Simulation summary

crystal; symmetry; functional; remark; hole mass (harmonic mean over directions) [m_e]
Br3 Cl1 Cs2 Hg1; Cm; LDA; doubtful; 1.914